Task: estimate the rev-vdW-DF2//r2SCAN+rVV10 result for H2 adsorbed on surface-methylated a-SiO2 mimicking SiOCH (per nm²: 2.8 Si-CH3, 1.4 OH) with O-WF5* grafted by reaction of WF6 at O-H* (byproduct HF) (in-plane cell area 1.45 nm²) (remark: not checked against measurements; one patch of a glass that a learned potential made; the slab may have a lower form).
Answer: adsorption energy for molecular (undissociated) adsorption, negative if favorable -0.10 eV